Neutral V_Ti (site 3 of 4) in Ti8N5 in P-4m2, tetragonal (calculated in a cell of 26 atoms) was studied in r2SCAN, where its near-Fermi-level density of states (DOS, window half-width ≈ 0.4 eV) equals 0.560 states/eV per atom.

ScAlN2 in P4/mmm, tetragonal was studied in PET-MAD-S 1.6+D3(BJ) (machine-learned potential), where its enthalpy of formation equals -1.75 eV per atom.